First-principles data

| Compound | Symmetry | Case | Theory | Calculated smallest valence-to-conduction band gap at the same k-point [eV] |
|---|---|---|---|---|
| Pb3Sn3S2Se4 | P-3m1 | (10-10) surface, 7.3 Å film | LDA | 0.770 |
| Sr2Ti2As2OF2 | I4/mmm | (100) surface, 4.0 Å film | HSE06 | 0.869 |